Q: What does r2SCAN give for triclinic copper fluorosilicate in P$\bar{1}$?
A: The formation energy is -2.80 eV per atom.

Task: estimate the r2SCAN result for Sc4IrNi2Cu in R-3m.
Answer: formation energy -0.62 eV per atom

Task: estimate the MACE-MPA-0 (machine-learned potential) result for hexagonal intermetallic SrPtZn in P$\bar{6}$m2.
Answer: formation energy -0.71 eV per atom

Q: What does PBEsol give for cubic SrPb$_{3}$O$_{4}$ (strontium lead oxide) in Pm$\bar{3}$m?
A: The formation energy is -1.45 eV per atom.